First-principles data

## MgZn3O4 [P-43m]
DFT-PBEsol results
lowest zone-centre optic mode frequency (negative when imaginary): 129.2 1/cm
average lattice thermal conductivity at 300 K: 32.44 W/m-K
average κ_L at 300 K (isotopically pure): 35.20 W/m-K

## S3 Se1 Zn4 [Pmn21, orthorhombic]
PET-OMat-S (machine-learned potential) results
lowest zone-centre optic mode frequency (negative when imaginary): 62.03 1/cm

## Be1 Mg2 S1 Te2 [Imm2, orthorhombic]
DFT-r2SCAN results
lowest zone-centre optic mode frequency (negative when imaginary): 29.00 1/cm
average electronic part of the relative permittivity: 5.220
zero-frequency electronic refractive index (directional average): 2.285

## Ce2 N2 Se1 [P-3m1, trigonal], biaxially strained by -1% in the (0001) plane
DFT-HSE06 results
lowest zone-centre optic mode frequency (negative when imaginary): 119.5 1/cm